Within PBEsol, Pd2ZnBi in Fm-3m (keeping the Pd2AgBi lattice) is found to have a density of states within about 0.2 eV of the Fermi energy of 0.291 states/eV per atom, a mean Fermi speed of 7.760 10⁵ m/s, a modulus of rigidity (Hill average) of 5.33 GPa, a VRH Young's modulus of 15.73 GPa, a C11 of 124.9 GPa and a C12 of 102.5 GPa.
Within LDA, In2PBi in R3m is found to have a density of states within about 0.2 eV of the Fermi energy of 0.172 states/eV per atom and a mean Fermi speed of 3.939 10⁵ m/s.